Computed values

Formula & System & Theory & Remark & Result \\
\hline
HfSSe/SnS$_{2}$ heterobilayer (HfSSe on top, ordered S-Hf-Se from the bottom) under interlayer sliding from AbC AbC to AbC BcA stacking & sites labeled bottom to top, uppercase for anions and lowercase for cations, strained to the same lattice parameter & DFT-LDA & not checked against measurements; the LDA lacks long-range dispersion & interlayer binding energy per unit area in AbC AbC stacking 11.47 meV/Å² \\
4L GaS (AbbA/CaaC/AbbA/BccB) & site order: bottom to top, uppercase = anion & rev-vdW-DF2 & not checked against measurements; this method probably binds layers somewhat too strongly & interlayer binding energy per interface 15.89 meV/Å² \\
bilayer of α-In2Se3-type Ga2Te3 (fourfold side down) sliding from AbBcA BcCaB to AbBcA CaAbC stacking & site order: bottom to top, uppercase = anion & DFT-LDA & not checked against measurements; rough, as the gap is nearly or fully closed; a layer's own planes slip at some shifts, so it may keep its form only by symmetry; the LDA lacks long-range dispersion & interlayer binding energy (in AbBcA BcCaB stacking) 15.09 meV/Å² \\
parallel WS$_{2}$ bilayer whose stacking order changes from AbA BcB to AbA CaC as one layer slides over the other & biaxial strain of -4%, stacking sequence read from the bottom up, capital letters denote anions & rev-vdW-DF2 & not checked against measurements; this method probably binds layers somewhat too strongly & interlayer binding energy 23.08 meV/Å²; sliding energy barrier 12.92 meV per unit cell; sliding barrier per area ΔE/A 1.611 meV/Å² \\
SnSe$_{2}$-supported SnSSe layer (Se-Sn-S bottom to top) under the AbC AcB → AbC BaC sliding transition & sites labeled bottom to top, uppercase for anions and lowercase for cations, strained to the same lattice parameter & DFT-LDA & not checked against measurements; the LDA lacks long-range dispersion & interlayer binding energy per area in AbC AcB stacking 13.65 meV/Å² \\
bilayer of HfSSe (Se-Hf-S from the bottom) on GaSe sliding from AbbA BaC to AbbA CbA stacking & sites labeled bottom to top, uppercase for anions and lowercase for cations, strained to the same lattice parameter & optB86b-vdW & not checked against measurements; sensitive to the choice of valence shells & interlayer binding energy (in AbbA CbA stacking) 20.58 meV/Å²; sliding energy barrier out of the AbbA CbA stacking 22.10 meV per unit cell; sliding barrier per area (out of AbbA CbA stacking) 1.843 meV/Å²; barrier to interlayer sliding from the AbbA BaC stacking order 7.89 meV per unit cell; peak interlayer shear stress (out of AbbA CbA stacking) 389 MPa \\